Simulation summary

BaSrBi4O12 (P2/m); GGA-PBE; mean distance from the Bi site to its 6 nearest neighbours 2.148 Å